DFT results

compound; symmetry; case; functional; remark; result
rhombohedral V2Ni2BaO8; R-3; (01-15) surface, outermost layer O, subsurface 2 O; r2SCAN+U; -; "filled surface states above valence top 0.19 eV; tensile surface stress averaged over directions 1.1 N/m"
monoclinic C8H10Cl2MnN4O2; C2/c; (110) surface, outermost layer Cl, subsurface a half-occupied layer of H and H; r2SCAN+rVV10; -; "filled surface states above valence top 0.41 eV; tensile surface stress averaged over directions 0.2 N/m"
ideal beta-cristobalite SiO2; -; (100) surface, outermost layer a half-occupied layer of O, subsurface Si; r²SCAN; -; "filled surface states above valence top 0.50 eV; empty surface states below conduction bottom 0.92 eV; tensile surface stress averaged over directions -0.2 N/m"
monoclinic MoCaSr2O6; P21/c; (10-1) surface, outermost layer O, subsurface O and O; r²SCAN; -; "filled surface states above valence top 1.02 eV; tensile surface stress averaged over directions 1.3 N/m"
monoclinic Ba2P2S6; P21/c; (010) surface, outermost layer a half-occupied layer of S, subsurface a half-occupied layer of S and P; r2SCAN+rVV10; -; "filled surface states above valence top 0.24 eV; tensile surface stress averaged over directions -0.3 N/m"
cubic Y2O3; -; (201) surface, outermost layer O, subsurface Y, YO2, 2 O and O; r²SCAN; -; "filled surface states above valence top 1.00 eV; empty surface states below conduction bottom 0.78 eV; tensile surface stress averaged over directions -0.6 N/m"
normal spinel TiMg2O4; -; (100) surface, outermost layer a half-occupied layer of Mg2O4, subsurface Ti; r²SCAN; -; "filled surface states above valence top 1.33 eV; empty surface states below conduction bottom 0.21 eV; tensile surface stress averaged over directions -1.1 N/m"
orthorhombic-I ZrO2; Pbca; (001) surface, outermost layer O, subsurface Zr; r²SCAN; -; "filled surface states above valence top 0.12 eV; tensile surface stress averaged over directions -0.2 N/m"
calcite-type CrBO3; -; (01-18) surface, outermost layer O, subsurface CrBO; r2SCAN+U; -; "filled surface states above valence top 0.36 eV; empty surface states below conduction bottom 0.80 eV; tensile surface stress averaged over directions 0.1 N/m"
beta-FeSO4; -; (110) surface, outermost layer O, subsurface O; r2SCAN+U; -; "filled surface states above valence top 0.13 eV; empty surface states below conduction bottom 0.45 eV; tensile surface stress averaged over directions 0.9 N/m"
BaCuV2O7; Pnma; (101) surface, ending in 2 O over Cu, V, 2 O and 2 O; r²SCAN; -; "filled surface states above valence top 0.17 eV; empty surface states below conduction bottom 0.24 eV; tensile surface stress averaged over directions -0.4 N/m"
orthorhombic NiSO4; Cmcm; (110) surface, outermost layer a half-occupied layer of Ni, subsurface O; r2SCAN+U; -; "filled surface states above valence top 0.50 eV; empty surface states below conduction bottom 0.20 eV; tensile surface stress averaged over directions -2.4 N/m"
hexagonal CuLuO2; P63/mmc; (11-20) surface, outermost layer CuLuO2, subsurface CuLuO2; r²SCAN; -; "filled surface states above valence top 0.33 eV; empty surface states below conduction bottom 0.24 eV; tensile surface stress averaged over directions -0.2 N/m"
C22H24CuN4O4; P-1; (111) surface, ending in half a plane of H over half a plane of H and H; r2SCAN+rVV10; -; "filled surface states above valence top 0.15 eV; empty surface states below conduction bottom 0.24 eV; tensile surface stress averaged over directions 0.1 N/m"
monoclinic C2H10AlB5N2O10; Pc; (010) surface, outermost layer H (out of OH), subsurface O (out of OH) and H; r2SCAN+rVV10; -; "filled surface states above valence top 2.52 eV; tensile surface stress averaged over directions -0.4 N/m"
monoclinic Sc2Ba2O5; C2/c; (110) surface, outermost layer a half-occupied layer of O, subsurface O and Ba; r²SCAN; -; "filled surface states above valence top 0.33 eV; empty surface states below conduction bottom 0.31 eV; tensile surface stress averaged over directions 0.6 N/m"
Sr2LaTa3O11; Immm; (001) surface, ending in Sr over 2 O; r²SCAN; -; "filled surface states above valence top 0.14 eV; tensile surface stress averaged over directions 0.2 N/m"
Sm2(CN2)3; C2/m; (110) surface, ending in CN2 over Sm; r²SCAN; 4f levels left out; "filled surface states above valence top 0.13 eV; tensile surface stress averaged over directions -0.1 N/m"
monoclinic SnYF7; P21; (001) surface, outermost layer F, subsurface 2 F; r²SCAN; -; "filled surface states above valence top 0.44 eV; tensile surface stress averaged over directions 1.6 N/m"
triclinic C30H28CuN8O6S2; P-1; (010) surface, outermost layer S, subsurface H and, on the other side, outermost layer 2 H, subsurface 2 C; r2SCAN+rVV10; -; "filled surface states above valence top 0.97 eV; mean tensile surface stress averaged over directions 0.1 N/m"
Hf3TiO8; P-1; (10-2) surface, ending in 5 O over Hf2O; r²SCAN; -; "filled surface states above valence top 0.34 eV; tensile surface stress averaged over directions 0.6 N/m"
monoclinic TaBa2N3; C2/c; (010) surface, outermost layer 2 Ba, subsurface 2 N, 2 Ba and 2 N; r²SCAN; -; "filled surface states above valence top 0.11 eV; tensile surface stress averaged over directions 1.1 N/m"
C8H8BF2LiN2O4; P21/m; (100) surface, ending in F (out of C2F) over B, O2F, 2 C, 2 H, 2 O, 2 H, 2 H, 2 C, Li, 2 C (out of C2F) and C2H2; r2SCAN+rVV10; -; "filled surface states above valence top 1.05 eV; empty surface states below conduction bottom 0.23 eV; tensile surface stress averaged over directions 0.0 N/m"
double perovskite MoMgBa2O6; -; (111) surface, outermost layer a half-occupied layer of Mg, subsurface BaO3; r²SCAN; -; "filled surface states above valence top 0.12 eV; tensile surface stress averaged over directions -0.9 N/m"
hexagonal Ga2S3; P61; (11-20) surface, ending in Ga5S9 over Ga; r²SCAN; -; "filled surface states above valence top 1.05 eV; tensile surface stress averaged over directions 0.0 N/m"
K2Pb(OH)6; R-3; (11-20) surface, ending in half a plane of H over O, half a plane of H and O; r²SCAN; -; "filled surface states above valence top 0.12 eV; tensile surface stress averaged over directions 0.0 N/m"
monoclinic AlNa3S3; P21/c; (100) surface, outermost layer S, subsurface Na; r²SCAN; -; "filled surface states above valence top 0.27 eV; empty surface states below conduction bottom 0.13 eV; tensile surface stress averaged over directions 0.1 N/m"
B-type AlP3O9; -; (100) surface, outermost layer 2 O, subsurface Al; r²SCAN; -; "filled surface states above valence top 0.91 eV; empty surface states below conduction bottom 0.97 eV; tensile surface stress averaged over directions 1.6 N/m"
triclinic Al4Ba3O9; P-1; (100) surface, outermost layer BaO, subsurface Ba; r²SCAN; -; "filled surface states above valence top 0.23 eV; empty surface states below conduction bottom 0.46 eV; tensile surface stress averaged over directions 0.4 N/m"
monoclinic Al4ZnO7; C2/c; (100) surface, outermost layer a half-occupied layer of ZnO, subsurface AlO2; r²SCAN; -; "filled surface states above valence top 0.90 eV; empty surface states below conduction bottom 0.34 eV; tensile surface stress averaged over directions -2.0 N/m"
Er3CuSnS7; P63; (11-20) surface, ending in Er over Er and 3 S; r²SCAN; 4f levels left out; "filled surface states above valence top 0.16 eV; empty surface states below conduction bottom 0.25 eV; tensile surface stress averaged over directions -0.5 N/m"
CaMoO4; C2/m; (010) surface, ending in 2 O (out of 6 O) over Ca, half a plane of Mo, 4 O (out of 6 O) and Ca2Mo2O4; r²SCAN; -; "filled surface states above valence top 0.11 eV; tensile surface stress averaged over directions 0.4 N/m"